DFT results

Calculations on the (100) surface plane of zirconium gold carbide (Zr2AuC) (Cmcm) (6.5 Å slab) with AM05 yield a density of states within about 0.2 eV of the Fermi level of 0.616 states/eV per atom.
With DFT (PBEsol), we obtain for neutral V_{Rb} in intermetallic RbNa2Au3Bi2 (R-3m) (32-atom supercell, referenced to the pure elements) a defect formation energy of 1.6 eV.
Calculations on O substituting for Cl in rorisite (CaFCl) (P4/nmm) (under +1.2% of biaxial strain in the (001) plane, 1 in 8) with DFT (PBEsol) yield a lattice constant a of 3.892 Å, a lattice constant c of 6.630 Å, a mean distance from the doped site to its 13 nearest neighbours of 2.993 Å and a change in volume per atom of -0.411 %.
With hybrid DFT (HSE06), we obtain for the (110) surface plane of intermetallic Pd2AuBi (Fm-3m) (9.3 Å slab) (remark: doubtful) a density of states within about 0.2 eV of the Fermi level of 0.359 states/eV per atom.
Calculations on a (110)-oriented film of intermetallic Ti2MoAl (≈14 Å thick, Ti → Ta substitution at the outermost Ti sites) with HSEsol yield a work function of 5.1 eV.
With DFT (PBEsol), we obtain for rubidium cadmium tin telluride (Rb2CdSnTe4) (I-42m) an energy of formation of -0.6 eV/atom.
Calculations on a sheet of SnTe2 (R-3m) (2 layers) with DFT (LDA) yield a work function of 5.2 eV.
Calculations on the (100) surface plane of Y2Sc2Ge2N (I4/mmm) (6.4 Å slab) with hybrid DFT (HSE06) yield a density of states within about 0.2 eV of the Fermi level of 0.648 states/eV per atom.
Calculations on a neutral Se vacancy (site 2 of 2) in Ge8SSe2Te5 (P1) (48-atom cell, from the pure elements) with MS0 (remark: doubtful: it includes the strain energy of another functional's geometry) yield a defect formation energy of 2.3 eV.
Calculations on CaCu8As4 (I4/m) with DFT (LDA) yield a density of states within about 0.4 eV of the Fermi level of 0.303 states/eV per atom.
Calculations on Ge_{Ga} in intermetallic Zn2Ga (I4/mmm) (1 out of 9) with hybrid DFT (HSE06) (remark: doubtful: the cells may differ in a second way, such as a distortion that only some of them made, so their differences needn't come from the stated change) yield a density of states within about 0.4 eV of the Fermi level of 0.235 states/eV per atom.
Calculations on Pt2GeBi (Pbcm) with PET-MAD-S 1.6 (machine-learned potential) yield a shear modulus (Hill average) of 28.69 GPa, a Young's modulus (Hill average) of 79.69 GPa, a Poisson's ratio (Hill average) of 0.389, a longitudinal speed of sound in a polycrystal of 3.364 km/s, a transverse speed of sound in a polycrystal of 1.436 km/s and an elastic Debye temperature of 177.9 K.